Simulation summary

[transition-state theory on HSE06-D3(BJ)//r2SCAN+rVV10 with a ωB97M-V cluster correction] α-cristobalite SiO2(101) with 4.9 single silanols per nm², reaction O-SiH2(NEt2)* + NH2 → O-SiH2(NEtCHMe)* + NH3 (hydrogen abstraction by a radical; following O-H* + SiH2(NEt2)2 → O-SiH2(NEt2)* + HNEt2; the grafted Si is bonded to one O of the surface), 1.63 nm² cell (remark: not checked against measurements; depends by tenths of an eV on whether the radical is hydrogen-bonded; depends on whether the radical takes a hydrogen bond): decadic logarithm of the rate of passage over the barrier (s⁻¹ per empty site) starting from gas at 1 Torr and 100 °C = 0.8, decadic logarithm of the rate of passage over the barrier (s⁻¹ per empty site) starting from gas at 1 Torr and 200 °C = 1.4, decadic logarithm of the rate of passage over the barrier (s⁻¹ per empty site) starting from gas at 1 Torr and 300 °C = 1.9, decadic logarithm of the rate of passage over the barrier (s⁻¹ per empty site) starting from gas at 1 Torr and 400 °C = 2.2
[transition-state theory on RPBE//r2SCAN+rVV10] bare amorphous InGaZnO4, etch step CCl4(g) → CCl3 (on 1 Ga and 1 O) + Cl (on 2 Zn) (CCl4 breaking its C-Cl bond), 1.16 nm² cell (remark: not checked against measurements; one patch of a glass that a learned potential made; the saddle may be that of another motion): log10 of the rate in s⁻¹ at which a free site reacts over the barrier with the gas at 1 Torr, 600 °C = -0.7
[transition-state theory on HSE06-D3(BJ)//r2SCAN+rVV10] (0001) surface of β-Si3N4 covered by 6.0 NH2 and 6.0 NH per nm², reaction N-BCl2* + N2H4 → N-BCl(NHNH2)* + HCl (co-reactant's ligand exchange; following N-H* + BCl3 → N-BCl2* + HCl; the grafted B is bonded to one NH of the surface), A = 1.50 nm² per surface cell (remark: r2SCAN+rVV10 missed its lab check on barriers; the products lie above the transition state): decadic logarithm of the rate per available site in 1/s, from the gas phase over the barrier, at 1 Torr and 200 °C = 4.9, decadic logarithm of the rate per available site in 1/s, from the gas phase over the barrier, at 1 Torr and 300 °C = 4.1, decadic logarithm of the rate per available site in 1/s, from the gas phase over the barrier, at 1 Torr and 400 °C = 3.6, log₁₀ of the first-order rate constant for reaction from the adsorbed state, in s⁻¹, at 100 °C = 5.2, log₁₀ of the first-order rate constant for reaction from the adsorbed state, in s⁻¹, at 200 °C = 6.9, log₁₀ of the first-order rate constant for reaction from the adsorbed state, in s⁻¹, at 300 °C = 8.0
[transition-state theory on ωB97M-V//r2SCAN+rVV10] hydrogen-covered AlN(0001), reaction SiH4(g) + H* → SiH3* + H2(g) (exchange with a surface group; the molecule's H atom bonds to the surface group's H atom, and the rest of the molecule stays on the surface) at a surface Al atom, 0.75 ML H coverage, 1.00 nm² surface cell (remark: not checked against measurements): decadic logarithm of the rate per available site in 1/s, from the gas phase over the barrier, at 1 Torr and 1100 °C = 1.1, decadic logarithm of the rate per available site in 1/s, from the gas phase over the barrier, at 1 Torr and 1350 °C = 1.5, decadic logarithm of the rate per available site in 1/s, from the gas phase over the barrier, at 1 Torr and 1600 °C = 1.9, log₁₀ of the first-order rate constant for reaction from the adsorbed state, in s⁻¹, at 1100 °C = 6.7, log₁₀ of the first-order rate constant for reaction from the adsorbed state, in s⁻¹, at 1350 °C = 7.5, log₁₀ of the first-order rate constant for reaction from the adsorbed state, in s⁻¹, at 1600 °C = 8.1
[transition-state theory on rev-vdW-DF2//r2SCAN+rVV10] 4H-SiC(0001), with one OH on each top Si atom, reaction O-H* + MoO2Cl2 → O-MoO2Cl* + HCl (first ligand exchange), A = 0.98 nm² per surface cell (remark: r2SCAN+rVV10 missed its lab check on barriers; a higher saddle may lie on the way; on the hexagonally stacked one of this polytype's two terraces): decadic logarithm of the rate per available site in 1/s, from the gas phase over the barrier, at 1 Torr and 100 °C = -6.1, decadic logarithm of the rate per available site in 1/s, from the gas phase over the barrier, at 1 Torr and 200 °C = -5.0, decadic logarithm of the rate per available site in 1/s, from the gas phase over the barrier, at 1 Torr and 300 °C = -4.3, decadic logarithm of the rate per available site in 1/s, from the gas phase over the barrier, at 1 Torr and 400 °C = -3.8, log₁₀ of the first-order rate constant for reaction from the adsorbed state, in s⁻¹, at 100 °C = 1.9, log₁₀ of the first-order rate constant for reaction from the adsorbed state, in s⁻¹, at 200 °C = 3.8
[transition-state theory on RPBE//r2SCAN+rVV10] H-terminated Si(111) (one H per surface Si atom), etch step (*Si)SiH2F + H2O(g) → *SiH + SiH2F(OH)(g) (H2O breaking the last Si-Si back bond), simulation cell of 1.15 nm² (remark: r2SCAN+rVV10 missed its lab check on barriers): log base 10 of the number of barrier crossings per second per open site from the gas at 25 °C and 1 Torr = -19.2, log base 10 of the number of barrier crossings per second per open site from the gas at 250 °C and 1 Torr = -10.1, log base 10 of the number of barrier crossings per second per open site from the gas at 600 °C and 1 Torr = -5.1
[transition-state theory on rev-vdW-DF2//r2SCAN+rVV10] fluorinated monoclinic HfO2(-111), with 18.3 F per nm², ligand transfer F* + GeCl4 → Cl* + GeFCl3, which hands Cl to a top Hf atom (originally bonded to 5 F and 3 O), 1.31 nm² cell (remark: r2SCAN+rVV10 missed its lab check on barriers; the products lie above the transition state; the starting site has a lower form; the surface is metastable, as it has a lower form): log10 of the rate in s⁻¹ at which a free site reacts over the barrier with the gas at 1 Torr, 150 °C = -9.5, log10 of the rate in s⁻¹ at which a free site reacts over the barrier with the gas at 1 Torr, 250 °C = -7.6, log10 of the rate in s⁻¹ at which a free site reacts over the barrier with the gas at 1 Torr, 350 °C = -6.3, log10 of the first-order rate constant in s⁻¹ for reaction of the adsorbed reactant at 150 °C = -2.0, log10 of the first-order rate constant in s⁻¹ for reaction of the adsorbed reactant at 250 °C = 0.5, log10 of the first-order rate constant in s⁻¹ for reaction of the adsorbed reactant at 350 °C = 2.2
[transition-state theory on RPBE//r2SCAN+rVV10] H-terminated Ge(111) (one H per surface Ge atom), etch step (*Ge)SiI3 + I2(g) → *GeI + SiI4(g) (I2 breaking the last Si-Ge back bond), simulation cell of 1.25 nm² (remark: r2SCAN+rVV10 missed its lab check on barriers; a lower path may exist): log base 10 of the number of barrier crossings per second per open site from the gas at 25 °C and 1 Torr = -24.5, log base 10 of the number of barrier crossings per second per open site from the gas at 250 °C and 1 Torr = -13.2, log base 10 of the number of barrier crossings per second per open site from the gas at 600 °C and 1 Torr = -7.0